Calculated properties

DFT-HSE06 predicts that LuCo4Au (F-43m) (remark: without LO-TO splitting) has a top optical phonon of 291 cm⁻¹. PET-OMAD-S (machine-learned potential) gives stannite copper zinc silicon sulfide (I-42m, No. 121) (remark: without LO-TO splitting) a top optical phonon of 497 cm⁻¹. DFT-r2SCAN predicts that Li3AgTe (P63/m) (remark: without LO-TO splitting) has a top optical phonon of 335 cm⁻¹. PET-OMAD-S (machine-learned potential) gives AgPS (Pnma) (+2.4% biaxial strain in the (001) plane, other dimensions held) (remark: without LO-TO splitting) a top optical phonon of 487 cm⁻¹. PET-OMat-S (machine-learned potential) predicts that vacancy-ordered double perovskite cesium hafnium bromide (Fm-3m, No. 225) (remark: without LO-TO splitting) has a top optical phonon of 192 cm⁻¹. DFT-PBEsol gives nickel germanate (Fd-3m, No. 227) (+2% biaxial strain in the (001) plane) (remark: without LO-TO splitting) a top optical phonon of 652 cm⁻¹. DFT-PBEsol predicts that the barium silver oxide Ba<sub>2</sub>AgO<sub>3</sub> (Immm, No. 71) (remark: without LO-TO splitting) has a top optical phonon of 489 cm⁻¹. DFT-PBEsol predicts that ordered In<sub>0.25</sub>Al<sub>0.75</sub>P (P-4m2, No. 115) (at 0.5 GPa) (remark: without LO-TO splitting) has a top optical phonon of 453 cm⁻¹. DFT-HSE06 gives B2 NiMn (Pm-3m, No. 221) (+4.5% uniaxial strain along [001], other dimensions held) (remark: without LO-TO splitting) a top optical phonon of 236 cm⁻¹. HISS predicts that the zirconium palladium silicide ZrPd<sub>3</sub>Si<sub>2</sub> (P6/mmm, No. 191) (remark: without LO-TO splitting) has a top optical phonon of 415 cm⁻¹. DFT-r2SCAN gives the sodium lithium rhodium hydride Na<sub>2</sub>LiRhH<sub>6</sub> (P-3m1, No. 164) (remark: without LO-TO splitting) a top optical phonon of 1920 cm⁻¹. PET-OMat-S (machine-learned potential) gives LaGaSe2 (R-3m) (remark: without LO-TO splitting) a top optical phonon of 151 cm⁻¹. PET-OMat-S+D3(BJ) (machine-learned potential) predicts that ordered BiSI<sub>0.75</sub>Cl<sub>0.25</sub> (Cm, No. 8) (on the lattice of Bi4Se4I3Cl) (remark: without LO-TO splitting) has a top optical phonon of 237 cm⁻¹. DFT-r2SCAN predicts that Sc<sub>6</sub>NiRu<sub>2</sub>Ir<sub>3</sub> intermetallic (C2/m, No. 12) (remark: without LO-TO splitting) has a top optical phonon of 295 cm⁻¹. PET-OMat-S (machine-learned potential) gives NiAgIn<sub>4</sub> intermetallic (P4/mmm, No. 123) (remark: without LO-TO splitting) a top optical phonon of 172 cm⁻¹. DFT-r2SCAN predicts that KBrI2 (P63/mmc) (remark: without LO-TO splitting) has a top optical phonon of 187 cm⁻¹.